DFT results

| formula | space group | case | functional | remark | result |
|---|---|---|---|---|---|
| Hf0.5Zr0.5O2:Ca (3.12 cat%) in the monoclinic P21/c phase with compensating V_O on 1.56% of sites | - | clamped to the polar phase's (001) plane at +2% biaxial strain, in its own lowest orientation, one quasi-random Zr16Hf15CaO63 cell | r2SCAN+rVV10 | not checked against measurements | shortest pseudocubic lattice parameter 5.146 Å; intermediate-length cell edge in the pseudocubic setting 5.146 Å; max(apc, bpc, cpc) 5.358 Å |
| lone hafnium adatom on suspended monolayer 1H-MoS2 with one oxygen dopant replacing an S atom of the upper face | - | where it lands from above, in a periodic sheet of 81 atoms | HSE06+rVV10 on r2SCAN+rVV10 geometries | - | HOMO energy relative to the vacuum level on the atom's side -4.68 eV; LUMO level, with the atom-side vacuum level as zero -3.92 eV |
| β-phase Ga2O3(-201) with an amorphous Al2O3 overlayer | - | Al atom (bonded to 5 O at 1.86 to 1.96 Å; 2.5 Å into the amorphous Al2O3 from the interface) in a stack | HSE06 hybrid DFT | one small model of the interface; the glass has partly ordered | ground-state IAO charge of Al 1.32 e |
| gaseous C7F8 | - | name: octafluorotoluene | binary-encounter-Bethe (BEB) theory on Hartree-Fock orbitals with an ωB97M-V threshold | not checked against measurements | peak position of the electron-impact ionization cross section 114 eV |
| Pt2CuAl intermetallic | P4/mmm, tetragonal | - | r2SCAN + Boltzmann transport with electron-phonon scattering | this method missed its lab check | electrical resistivity due to phonon scattering at 295 K, current along a 12.2 micro-ohm cm; electrical resistivity due to phonon scattering at 295 K, current along c 9.05 micro-ohm cm; phonon-limited ρ (295 K, from direction-averaged σ) 10.9 micro-ohm cm; carrier mean free path of the electrons at 295 K, as the ρλ product over the electron-phonon resistivity 18.7 nm |
| F2/h-BN (freestanding monolayer) | - | coverage 0.74 per nm², intact | r2SCAN+rVV10 | at best metastable, as a reacted form is lower in r2SCAN+rVV10 | distortion energy of the surface on adsorption 0.02 eV; adsorbate contribution to the deformation energy 0.20 eV; ΔE_int of the deformed adsorbate and slab -0.49 eV; nonlocal dispersion contribution to the adsorption energy -0.07 eV; ΔZPE_ads 0.01 eV; maximum adsorbate vibrational wavenumber (harmonic approximation) 597 cm^-1 |
| dissociation of TeOBr2 into TeOBr and Br in the gas phase | - | - | B2GP-PLYP-D3(BJ)//ωB97X-D3(BJ) | not checked against measurements | BDE at 0 K 2.12 eV |
| *CH3CO → *CH3C + *O over Rh(211) | - | - | rev-vdW-DF2 | - | breaking C-O bond distance at the TS 1.89 Å; imaginary frequency of the transition state (magnitude, rigid slab) 462 cm^-1; net Bader charge of the adsorbate at the transition state -0.76 e; zero-point energy contribution to the forward activation barrier -0.07 eV |
| low-density a-InGaZnO4 (ρ = 5.24 g/cm³) | - | O atom (neighbours Ga at 1.91 Å (which has 3 O), Zn at 1.92 Å (4 O), Zn at 1.94 Å (3 O), Zn at 2.09 Å (4 O); 2.81 Å from the defect) at an O vacancy (charge +1; the missing O was bonded to 1 In, 1 Ga and 1 Zn; nearest metals Ga at 1.6 Å, Zn at 2.4 Å, In at 3.3 Å, Zn at 3.3 Å and Zn at 3.4 Å) | r2SCAN meta-GGA | a learned potential made the glass; this form is never the stable one in HSE06 | Ns↑ − Ns↓ in the atom's PAW sphere 0.007 electrons; atomic p spin population (PAW sphere) 0.061 electrons |
| Cu | Fm-3m | step along [1-10] on the (110) surface, unreconstructed, one layer high, from the vicinal (3 3 -1) surface with terraces 5.3 Å wide | r2SCAN+rVV10 on rescaled PBEsol geometries | this method missed its lab check | step formation energy E_step per unit cell along the step 23 meV; formation energy per unit length of step edge 9.1 meV/Å |
| Si(100)-(2×1), with one H on each dimer atom | - | C atom (in C5H3F6O2; bonded to 3 F and C; one of 2 alike) of reacted hexafluoroacetylacetone (enol) (turned into C5H3F6O2 (with H from the slab, on Si)), coverage 0.85 per nm² | r2SCAN+rVV10 | other products may be lower | shortest C–F bond 1.34 Å; longest C–F bond length 1.35 Å; interatomic distance between bonded C atoms 1.51 Å; Δz above the uppermost heavy atom of the adsorbate-free surface 4.5 Å |
| bare (110)-oriented tungsten surface | - | surface W atom (bonded to H and 10 W; level with the adsorbate-free surface's top heavy atom; one of 2 alike) beside reacted trisilylamine (split into H8NSi3 (on W) and H (on W)), coverage 0.88 per nm² | r2SCAN on r2SCAN+rVV10 geometries | other products may be lower | ground-state QTAIM charge of W 0.09 e; W Bader charge (core-hole state, incl. hole charge) -0.48 e |
| tetragonal HfO2:Ti (P42/nmc, Ti at 12.5% of cations) | - | clamped to the polar phase's (001) plane at 0% biaxial strain, in its own lowest orientation, one quasi-random Hf28Ti4O64 cell | r2SCAN+rVV10 | this method missed its lab check; the tetragonal cell is distorted, and is tetragonal only on average | mean static relative permittivity at constant strain 39.9; zero-frequency out-of-plane permittivity, strain-clamped, with in-plane fourfold axis 51.8; minimum principal value of the static relative permittivity tensor at fixed strain 18.6; intermediate principal static dielectric constant (strain-clamped) 46.1; largest principal static εr at constant strain 54.8 |
| interface between Si4O5N2 and Si(001) | - | Si dangling bond (backed by three Si, a model of the Pb1 centre) with added OH near the interface, 1.1 Å into the Si from interface 2 | HISS | one site in one model; the site was built around H, so may be tight; a lower structure may be missing; not checked against measurements | passivation reaction energy (negative if exothermic) exchanging atoms with O2 molecules and H2 molecules (Fermi level at mid-gap of Si) -3.97 eV; energy of passivation by H2O with elimination of 1/2 H2 (EF midway between the Si VBM and CBM, negative if exothermic) -1.21 eV |
| gas-phase reaction Se(NEtMe)2 + H2O → Se(NEtMe)(OH) + HNEtMe | - | - | ωB97M-V//PBE0-D3(BJ) | not checked against measurements; the barrier from the reactants' complex may be much higher | one-step barrier height in enthalpy at 298 K with respect to the free reactants 123.8 kJ mol⁻¹; ΔG‡ (298 K, 1 bar), one step, relative to separated reactants 171 kJ mol⁻¹; ΔG‡ (500 K, 1 bar), one step, relative to separated reactants 203 kJ mol⁻¹; ΔG‡ (700 K, 1 bar), one step, relative to separated reactants 235 kJ mol⁻¹ |
| gas-phase reaction e + IrO2I2 → IrO2I + I⁺ + 2e | - | - | CCSD(T)//ωB97X-D3(BJ) | not checked against measurements; some of this molecule's thresholds have a large triples correction; includes a large, rough spin-orbit shift | thermodynamic threshold (T = 0 K) 10.59 eV |